Calculated properties

## COOH on the (111) surface of rhodium precovered with 9.9 CO species per nm², slab area 1.01 × 10⁻¹⁴ cm² per cell
rev-vdW-DF2 results
nearest-neighbour O_ads–Rh_surf distance: 2.08 Å
nearest-neighbour C_ads–Rh_surf distance: 2.17 Å
longest oxygen-carbon bond length in the adsorbate: 1.33 Å
internal O-H bond length of the adsorbate: 0.98 Å